## diffusion of chlorine atoms along the Σ9 coincidence-site-lattice symmetric tilt boundary (114)[1-10] in fcc rhodium
RPBE results
remark: the same calculation in r2SCAN missed its lab check; may depend on the cell's width
change in diffusion activation energy from bulk to boundary (direction of lowest activation energy): -0.90 eV
Q_gb − Q_v + E_seg (minimum over directions, E_seg < 0 for segregation): -1.76 eV

## Al diffusion along the Σ13 (510)[001] symmetric tilt grain boundary in fcc Cu
r²SCAN results
remark: this method missed its lab check; may depend on the cell's width
change in diffusion activation energy from bulk to boundary (direction of lowest activation energy): -1.15 eV
Q_gb − Q_v + E_seg (minimum over directions, E_seg < 0 for segregation): -1.33 eV

## grain-boundary diffusion of O in the bcc Mo Σ13 (510)[001] symmetric tilt boundary
GGA-PBEsol results
remark: the same calculation in r2SCAN missed its lab check; the path in the bulk is nearly flat, and its top is unsure
change in diffusion activation energy from bulk to boundary (direction of lowest activation energy): 0.53 eV

## migration of Mg atoms along the symmetric Σ7 [-111] tilt grain boundary on the (321) plane in fcc Al
RPBE results
remark: the same calculation in r2SCAN missed its lab check; may depend on the cell's width
change in diffusion activation energy from bulk to boundary (direction of lowest activation energy): -0.09 eV
Q_gb − Q_v + E_seg (minimum over directions, E_seg < 0 for segregation): -0.42 eV